crystal  space group  system  lab value  method  remark  result
Nb7N9  P3121  -  -  r²SCAN  -  formation energy -1.2 eV/atom
AgKSe  P6_3/mmc  -  AgKSe (PbFCl type, P4/nmm): density = 4.84 g/cm³ (X-ray density, X-ray diffraction)  r²SCAN  -  density 4.59 g/cm³; energy above competing phases -18 meV/atom; cohesive energy 2.90 eV/atom
L21 VRu2Ge  -  -  -  r²SCAN  -  density 10.10 g/cm³; energy above competing phases -76 meV/atom; cohesive energy 5.71 eV/atom; states at Fermi level 0.65 per eV per atom
In2MgLi4GeTe4S4  P-42m  -  -  r²SCAN  -  shear modulus 15 GPa; Young's modulus 40 GPa
La5Au2Bi3Sb2  P-3m1  (01-14) surface  -  the study of a molecule's splitting in DFT (r2SCAN, on a path from the gas that only a learned potential relaxed)  on (01−14)  barrier to splitting gaseous H2 in r2SCAN 0 eV
Pt2Co3Fe  Cmmm  -  -  r²SCAN  -  largest atomic moment 3.18 μB; magnetisation 1.47 T; size of the spin polarisation at Fermi level 61 %; lead of parallel spins over the best other order 64 meV per magnetic atom
Rb2MgBr2Cl2  I4/mmm  -  -  r²SCAN  -  density 3.10 g/cm³; energy above competing phases 63 meV/atom; cohesive energy 3.24 eV/atom
Co3Si (30-31) surface  P6_3/mmc  -  -  r²SCAN  -  surface energy 2.0 J/m2
CoFeSb (311) surface  F-43m  -  -  r²SCAN  -  surface energy 1.5 J/m2
HoErReB6  Pbam  (231) surface  -  r2SCAN+rVV10  -  surface energy 2.8 J/m2
Ge2Te3  P-31m  -  -  r2SCAN+rVV10  -  calculated band gap 0.0 eV
SbP6  C2/m  -  -  r2SCAN+rVV10  -  density 3.37 g/cm³; energy above competing phases 41 meV/atom; cohesive energy 3.40 eV/atom; states at Fermi level 0.14 per eV per atom
C15 Ir2Ca  -  -  -  r²SCAN  -  surface energy of the lowest termination of the easiest face 1.17 J/m²; work function of the lowest termination of the easiest face 1.89 eV
MnFe6Al  Cmmm  (011) surface  -  r²SCAN  -  surface energy 2.4 J/m2
pseudobrookite TiGa2O5  -  -  -  r2SCANh  -  formation energy -2.5 eV/atom
Al2Cs3H3F6  P6_3/m  wavelength: 157, thickness: 1000, diameter: 30, bias: 2, gap: G0W0, bands: semilocal  -  G0W0@r2SCAN, with r2SCAN's spin-orbit correction  -  calculated band gap in the photodiode 7.21 eV